[r2SCAN meta-GGA] Br6NiRa (R-3m, #166), on the lattice of RaPdBr6: density of states within about 0.2 eV of the Fermi level = 0.335 states/eV per atom
[rSCAN] CuInSe2 (P-4m2), +1.5% biaxial strain in the (001) plane: energy relative to the unstrained cell = 1.983 meV/atom, mean in-plane stress, positive in tension = 0.949 GPa
[vdW-DF3-opt1] GaH5K2 (P4/mmm, #123): bulk modulus = 23 GPa
[GGA-PBEsol] CsMgP (P4/nmm): volume = 28.2 Å³ per atom
[SG4] AlW2 (I4/mmm, #139): volume = 15.4 Å³ per atom
[HSE06 hybrid DFT] Bi2In5PSb2 (R3m, #160), on the lattice of Ga5PBi2Sb2: calculated band gap = 0.00 eV
[HSE06 hybrid DFT] In2Ga2AlAs5 (I-4m2), -0.8% biaxial strain in the (001) plane: volume = 24.8 Å³ per atom
[PET-MAD-S 1.6 (machine-learned potential)] BeCd2Se4Zn (R3m, #160): bulk modulus = 55 GPa